Formula	Case	Functional	Remark	Thermochemical threshold energy at 0 K [eV]
the gas-phase dissociative ionization e⁻ + Ti(NH2)(NMe2)2 → Ti(NMe2)2 + NH2⁺ + 2 e⁻	-	PBE0-D3(BJ)//ωB97X-D3(BJ)	not checked against measurements	15.08
gas-phase dissociative ionization e⁻ + MoO(NMe2)2 → Mo(NMe2)2⁺ + O + 2 e⁻	-	B2GP-PLYP-D3(BJ)//ωB97X-D3(BJ)	not checked against measurements	12.76
gas-phase electron-impact dissociative ionization e + ZrCl(OH)$_3$ → Zr(OH)$_3$⁺ + Cl + 2e	-	ωB97M-V//ωB97X-D3(BJ)	not checked against measurements	11.48
gas-phase electron-impact dissociative ionization e + WClBr$_2$ → WClBr⁺ + Br + 2e	-	PBE0-D3(BJ)//ωB97X-D3(BJ)	not checked against measurements	11.75
the gas-phase ion-pair formation e⁻ + BuPO3H2 → nBu⁺ (rearranged) + PO(OH)2⁻ + e⁻	parent molecule: butylphosphonic acid	CCSD(T)//ωB97X-D3(BJ)	not checked against measurements	8.67
reaction WOCl(g) + e⁻ → WO⁻(g) + Cl(g)	-	CCSD(T)//ωB97X-D3(BJ)	not checked against measurements; some of this molecule's thresholds have a large triples correction	3.43
gas-phase electron-impact dissociative ionization RuF3Cl + e⁻ → Cl⁺ + RuF3 + 2e⁻	-	B2GP-PLYP-D3(BJ)//ωB97X-D3(BJ)	not checked against measurements; a ground state's spin is unsure	15.29
the gas-phase ion-pair formation e⁻ + RuMeCl2 → RuMeCl⁺ + Cl⁻ + e⁻	-	CCSD(T)//ωB97X-D3(BJ)	not checked against measurements	8.31
appearance of F⁺ from gaseous RuOF$_3$ under electron impact (co-products: RuOF$_2$ + 2 e⁻)	-	B2GP-PLYP-D3(BJ)//ωB97X-D3(BJ)	not checked against measurements	20.30
the gas-phase dissociative electron attachment e⁻ + Rh(Me-amd) → Rh⁻ + Me-amd	Me-amd: N,N'-dimethylacetamidinato	PBE0-D3(BJ)//ωB97X-D3(BJ)	not checked against measurements; a ground state's spin is unsure; an atom's spin-orbit lowering may be too small	1.83
appearance of H⁺ from gaseous MgH(OH) under electron impact (co-products: Mg(OH) + 2 e⁻)	-	r²SCAN-D4//ωB97X-D3(BJ)	not checked against measurements	16.44
the gas-phase dissociative electron attachment e⁻ + Bi(OMe)2 → Bi(OMe) + OCH3⁻	-	ωB97M-V//ωB97X-D3(BJ)	not checked against measurements	0.72